[r2SCAN meta-GGA] amorphous ternary oxide containing gallium and zinc in a mole ratio of 2 to 1, O atom (bonded to 3 Ga; 2.63 Å from the defect) at an O vacancy with one H 3.6 Å away (charge -1; as H on metal; the missing O was bonded to 2 Ga and 1 Zn; the metals nearest to the vacant site are Ga at 1.5 Å, Ga at 1.6 Å, Zn at 2.1 Å, Ga at 3.2 Å and Ga at 3.2 Å) (remark: not checked against measurements; a learned potential made the glass; metals trap two of the electrons; includes a lasting rearrangement of the glass; without the cell's charged background, about 0.2 eV higher per unit of positive charge; with the core hole its sign may differ): initial-state O 1s binding-energy shift (relative to its element's mean in the defect-free film) = 0.30 eV, initial-state O 1s binding-energy shift (relative to the same atom without the defect) = -0.06 eV
[HSE06 hybrid DFT] α-gallium nitride, In–Fe complex (In_Ga–Fe_Ga), charge 0, spin 5/2, about Cs symmetry, nucleus: Ga with 4 N at 1.94 to 1.96 Å, 3.19 Å from the atom with the most spin, mean of 2 alike (remark: the sign means little, as η is near 1): quadrupole coupling eQVzz/h of ⁶⁹Ga = -1.98 MHz, field-gradient asymmetry η = 0.96
[rev-vdW-DF2] bare monoclinic ZrO₂(1̄11) substrate, ordered monolayer of the alcohol C4H10O (R-OH → RO* + H*, R = butyl, H* on a surface anion) (remark: not checked against measurements; a small difference, which magnifies errors; at one density or more, protons moved, so the layer isn't quite the equation's product): reaction energy per added molecule (on going from 2.25 to 4.51 per nm², negative if favourable) = -1.3 eV
[binary-encounter-Bethe (BEB) theory on G0W0 levels//ωB97X-D3(BJ)] gaseous AlMe(NiPr2), name: (diisopropylamido)(methyl)aluminium (remark: not checked against measurements): total electron-impact ionization cross section at 8 eV = 0.162 Å², total electron-impact ionization cross section at 10 eV = 0.895 Å², total electron-impact ionization cross section at 12 eV = 1.80 Å², total electron-impact ionization cross section at 15 eV = 4.69 Å², total electron-impact ionization cross section at 20 eV = 11.0 Å², total electron-impact ionization cross section at 30 eV = 19.6 Å²